{"formula": "a-SiO₂ slab with a surface OH concentration of 4.1 per nm²", "case": "reaction O-SiH2Me* + H2O → O-SiHMe(OH)* + H2 (co-reactant's ligand exchange; following O-H* + SiH3Me → O-SiH2Me* + H2; the grafted Si is bonded to one O of the surface), in-plane supercell area of 1.45 nm²", "xc": "transition-state theory on HSE06-D3(BJ)//r2SCAN+rVV10", "remark": "r2SCAN+rVV10 missed its lab check on barriers; one patch of a glass that a learned potential made", "log10 reaction rate (s⁻¹ per free site, from the gas, 1 Torr, 100 °C)": -8.3, "log10 reaction rate (s⁻¹ per free site, from the gas, 1 Torr, 200 °C)": -6.5, "log10 reaction rate (s⁻¹ per free site, from the gas, 1 Torr, 300 °C)": -5.4, "log10 reaction rate (s⁻¹ per free site, from the gas, 1 Torr, 400 °C)": -4.5, "log10(k/s⁻¹) from the adsorbed state at 100 °C": -5.3, "log10(k/s⁻¹) from the adsorbed state at 200 °C": -1.9}